Relaxed structures from a DFT study of SiHI2 adsorbed on Si-terminated MnP-type RhSi(011) (axes b < a < c) precovered with 8.8 Cl per nm²

They can include metastable forms and reference structures, such as a clean host or a free molecule. Learned potentials proposed many of the starting structures, and made any amorphous part.

A slab (Cl14HI2Rh48Si49), relaxed in rev-vdW-DF2 with the first 48 atoms held:
114
Lattice="13.2151 0 0 -5.5688 11.9845 0 0 0 25" pbc="T T F"
Si 12.645 1.027 6
Si 5.431 1.414 6
Si 7.949 4.023 6
Si 0.735 4.41 6
Si 3.253 7.019 6
Si 9.255 7.406 6
Si -1.443 10.016 6
Si 4.559 10.403 6
Rh 10.353 0.718 6.726
Rh 1.421 2.201 6.726
Rh 5.657 3.714 6.726
Rh 9.94 5.197 6.726
Rh 0.961 6.71 6.726
Rh 5.244 8.194 6.726
Rh -3.735 9.707 6.726
Rh 0.548 11.19 6.726
Rh 3.475 0.243 6.992
Rh 7.711 1.756 6.992
Rh -1.221 3.239 6.992
Rh 3.015 4.752 6.992
Rh 7.298 6.235 6.992
Rh -1.681 7.748 6.992
Rh 2.602 9.231 6.992
Rh 6.838 10.744 6.992
Si 3.701 2.543 7.718
Si 9.702 2.93 7.718
Si -0.995 5.539 7.718
Si 5.006 5.926 7.718
Si 7.524 8.535 7.718
Si 0.31 8.922 7.718
Si 2.828 11.531 7.718
Si -4.386 11.918 7.718
Si 0.161 2.173 8.795
Si 6.162 2.559 8.795
Si 8.68 5.169 8.795
Si 1.466 5.556 8.795
Si 3.984 8.165 8.795
Si -3.23 8.552 8.795
Si -0.712 11.161 8.795
Si 5.289 11.548 8.795
Rh 6.848 0.35 9.521
Rh 11.084 1.863 9.521
Rh 2.152 3.346 9.521
Rh 6.388 4.859 9.521
Rh -2.544 6.343 9.521
Rh 1.692 7.856 9.521
Rh 5.975 9.339 9.521
Rh -3.004 10.852 9.521
Rh 4.234 1.407 9.791
Rh 8.448 2.939 9.792
Rh -0.457 4.403 9.799
Rh 3.751 5.92 9.772
Rh 8.045 7.394 9.798
Rh -0.947 8.924 9.785
Rh 3.36 10.392 9.811
Rh 7.57 11.915 9.8
Si 9.093 0.734 10.492
Si 1.956 1.067 10.508
Si 4.398 3.73 10.51
Si 10.488 4.059 10.503
Si -0.274 6.722 10.5
Si 8.216 9.71 10.515
Si 1.082 10.057 10.491
Si 5.75 7.069 10.567
Si 5.649 0.407 11.585
Si 11.626 0.767 11.608
Si 0.97 3.391 11.605
Si 6.931 3.804 11.59
Si 9.48 6.391 11.591
Si 2.284 6.819 11.608
Si 4.785 9.355 11.578
Si -2.44 9.796 11.587
Rh 3.36 0.09 12.301
Rh 7.619 1.586 12.297
Rh -1.341 3.061 12.3
Rh 2.95 4.598 12.316
Rh 7.189 6.075 12.336
Rh -1.753 7.572 12.28
Rh 2.493 9.074 12.431
Rh 6.749 10.53 12.361
Rh 0.696 1.123 12.484
Rh 4.994 2.615 12.479
Rh 9.223 4.129 12.464
Rh 0.314 5.592 12.458
Rh 8.853 8.61 12.48
Rh -0.151 10.133 12.473
Rh 4.095 11.587 12.476
Rh 4.571 7.169 12.719
Si 9.808 1.952 13.317
Si 2.766 2.239 13.328
Si -1.91 5.221 13.319
Si 0.456 7.939 13.315
Si -4.249 10.939 13.344
Si 1.844 11.271 13.346
Si 5.144 4.906 13.406
Si 6.703 8.183 13.427
H 4.011 6.822 14.272
Cl 6.374 1.967 14.379
Cl -0.497 2.066 14.397
Cl 1.708 5.047 14.408
Cl 8.09 5.072 14.393
Cl -2.97 7.947 14.376
Si 3.628 8.545 14.417
Cl -1.35 11.095 14.385
I 5.315 10.751 14.712
Cl 9.671 2.01 15.393
Cl 2.781 2.155 15.39
Cl -1.85 5.117 15.382
Cl 0.265 7.938 15.376
Cl -4.345 10.948 15.42
Cl 1.823 11.203 15.436
Cl 5.096 4.783 15.481
Cl 6.959 7.971 15.499
I 3.444 8.166 16.843

A slab (Cl14HI2Rh48Si49), relaxed in rev-vdW-DF2 with the first 48 atoms held:
114
Lattice="13.2151 0 0 -5.5688 11.9845 0 0 0 25" pbc="T T F"
Si 12.645 1.027 6
Si 5.431 1.414 6
Si 7.949 4.023 6
Si 0.735 4.41 6
Si 3.253 7.019 6
Si 9.255 7.406 6
Si -1.443 10.016 6
Si 4.559 10.403 6
Rh 10.353 0.718 6.726
Rh 1.421 2.201 6.726
Rh 5.657 3.714 6.726
Rh 9.94 5.197 6.726
Rh 0.961 6.71 6.726
Rh 5.244 8.194 6.726
Rh -3.735 9.707 6.726
Rh 0.548 11.19 6.726
Rh 3.475 0.243 6.992
Rh 7.711 1.756 6.992
Rh -1.221 3.239 6.992
Rh 3.015 4.752 6.992
Rh 7.298 6.235 6.992
Rh -1.681 7.748 6.992
Rh 2.602 9.231 6.992
Rh 6.838 10.744 6.992
Si 3.701 2.543 7.718
Si 9.702 2.93 7.718
Si -0.995 5.539 7.718
Si 5.006 5.926 7.718
Si 7.524 8.535 7.718
Si 0.31 8.922 7.718
Si 2.828 11.531 7.718
Si -4.386 11.918 7.718
Si 0.161 2.173 8.795
Si 6.162 2.559 8.795
Si 8.68 5.169 8.795
Si 1.466 5.556 8.795
Si 3.984 8.165 8.795
Si -3.23 8.552 8.795
Si -0.712 11.161 8.795
Si 5.289 11.548 8.795
Rh 6.848 0.35 9.521
Rh 11.084 1.863 9.521
Rh 2.152 3.346 9.521
Rh 6.388 4.859 9.521
Rh -2.544 6.343 9.521
Rh 1.692 7.856 9.521
Rh 5.975 9.339 9.521
Rh -3.004 10.852 9.521
Rh 4.238 1.408 9.794
Rh 8.45 2.944 9.807
Rh -0.461 4.4 9.785
Rh 3.752 5.936 9.792
Rh 8.044 7.39 9.776
Rh -0.956 8.915 9.826
Rh 3.36 10.399 9.794
Rh 7.576 11.912 9.795
Si 9.088 0.736 10.508
Si 1.965 1.061 10.499
Si 4.411 3.729 10.502
Si 10.479 4.077 10.504
Si -0.299 6.717 10.499
Si 5.785 7.061 10.51
Si 1.077 10.057 10.511
Si 8.239 9.695 10.553
Si 5.65 0.391 11.608
Si 11.63 0.795 11.584
Si 0.966 3.411 11.588
Si 6.952 3.834 11.622
Si 9.457 6.422 11.572
Si 2.244 6.814 11.588
Si 4.782 9.41 11.588
Si -2.492 9.761 11.615
Rh 3.348 0.087 12.302
Rh 7.614 1.595 12.317
Rh -1.332 3.084 12.28
Rh 2.925 4.592 12.291
Rh 2.481 9.096 12.297
Rh 6.743 10.587 12.343
Rh 7.178 6.134 12.359
Rh 0.699 1.153 12.46
Rh 4.998 2.615 12.468
Rh 9.236 4.136 12.49
Rh 0.314 5.649 12.474
Rh 4.516 7.143 12.473
Rh -1.836 7.522 12.482
Rh -0.213 10.091 12.481
Rh 4.115 11.615 12.479
Rh 8.807 8.686 12.682
Si 9.816 1.95 13.337
Si 2.775 2.242 13.322
Si 5.119 4.964 13.305
Si 1.875 11.233 13.317
Si -1.868 5.182 13.357
Si 0.443 7.953 13.364
Si 6.496 8.287 13.377
Si -4.272 11.017 13.384
Cl 6.399 2.046 14.403
Cl -0.465 2.111 14.366
Cl 1.706 4.963 14.38
Si -3.141 7.559 14.447
Cl 3.349 8.131 14.376
H 8.68 8.485 14.366
Cl -1.396 11.031 14.396
Cl 5.482 11.024 14.404
I 8.348 5.426 14.733
Cl 9.722 1.952 15.41
Cl 2.842 2.15 15.386
Cl 5.041 4.945 15.384
Cl -1.589 4.989 15.439
Cl 0.422 7.934 15.432
Cl -4.457 11.136 15.444
Cl 1.895 11.154 15.381
Cl 6.401 8.225 15.473
I -2.868 8.131 16.815

A slab (Cl14Rh48Si48), relaxed in rev-vdW-DF2 with the first 48 atoms held:
110
Lattice="13.2151 0 0 -5.5688 11.9845 0 0 0 25" pbc="T T F"
Si 12.645 1.027 6
Si 5.431 1.414 6
Si 7.949 4.023 6
Si 0.735 4.41 6
Si 3.253 7.019 6
Si 9.255 7.406 6
Si -1.443 10.016 6
Si 4.559 10.403 6
Rh 10.353 0.718 6.726
Rh 1.421 2.201 6.726
Rh 5.657 3.714 6.726
Rh 9.94 5.197 6.726
Rh 0.961 6.71 6.726
Rh 5.244 8.194 6.726
Rh -3.735 9.707 6.726
Rh 0.548 11.19 6.726
Rh 3.475 0.243 6.992
Rh 7.711 1.756 6.992
Rh -1.221 3.239 6.992
Rh 3.015 4.752 6.992
Rh 7.298 6.235 6.992
Rh -1.681 7.748 6.992
Rh 2.602 9.231 6.992
Rh 6.838 10.744 6.992
Si 3.701 2.543 7.718
Si 9.702 2.93 7.718
Si -0.995 5.539 7.718
Si 5.006 5.926 7.718
Si 7.524 8.535 7.718
Si 0.31 8.922 7.718
Si 2.828 11.531 7.718
Si -4.386 11.918 7.718
Si 0.161 2.173 8.795
Si 6.162 2.559 8.795
Si 8.68 5.169 8.795
Si 1.466 5.556 8.795
Si 3.984 8.165 8.795
Si -3.23 8.552 8.795
Si -0.712 11.161 8.795
Si 5.289 11.548 8.795
Rh 6.848 0.35 9.521
Rh 11.084 1.863 9.521
Rh 2.152 3.346 9.521
Rh 6.388 4.859 9.521
Rh -2.544 6.343 9.521
Rh 1.692 7.856 9.521
Rh 5.975 9.339 9.521
Rh -3.004 10.852 9.521
Rh 3.366 10.392 9.712
Rh 7.577 11.94 9.734
Rh 4.234 1.407 9.789
Rh 8.449 2.937 9.798
Rh -0.461 4.403 9.785
Rh 3.74 5.915 9.755
Rh 8.06 7.396 9.803
Rh -0.949 8.929 9.791
Si 9.099 0.713 10.508
Si 1.952 1.065 10.509
Si 4.41 3.726 10.507
Si 10.479 4.064 10.522
Si -0.283 6.728 10.514
Si 5.772 7.066 10.513
Si 8.225 9.722 10.482
Si 1.089 10.067 10.465
Si 5.646 0.408 11.596
Si 11.627 0.768 11.644
Si 0.953 3.388 11.592
Si 6.957 3.826 11.609
Si 9.493 6.405 11.615
Si 2.273 6.828 11.646
Si -2.465 9.78 11.604
Si 4.773 9.42 11.696
Rh 2.442 9.148 12.162
Rh 6.823 10.557 12.183
Rh 3.346 0.083 12.294
Rh 7.611 1.587 12.308
Rh -1.343 3.081 12.29
Rh 2.942 4.583 12.266
Rh -1.737 7.575 12.327
Rh 7.187 6.107 12.351
Rh 4.53 7.128 12.438
Rh 0.706 1.147 12.486
Rh 5.004 2.625 12.489
Rh 9.231 4.147 12.508
Rh 0.316 5.582 12.454
Rh 8.831 8.608 12.499
Rh -0.179 10.14 12.469
Rh 4.109 11.621 12.455
Si 9.829 1.925 13.336
Si 2.777 2.231 13.344
Si 5.142 4.96 13.303
Si -1.9 5.238 13.345
Si 0.548 7.969 13.296
Si 6.51 8.357 13.288
Si 1.894 11.188 13.309
Si -4.33 10.943 13.358
Cl 6.38 1.942 14.394
Cl -0.477 2.107 14.385
Cl 1.694 4.941 14.358
Cl 8.064 5.149 14.422
Cl -2.998 7.981 14.403
Cl -1.348 11.089 14.382
Cl 6.153 8.525 15.316
Cl 9.74 1.877 15.4
Cl 2.841 2.134 15.404
Cl -1.829 5.149 15.406
Cl 4.964 5.085 15.358
Cl 0.662 7.925 15.354
Cl -4.444 10.957 15.417
Cl 2.119 11.059 15.357
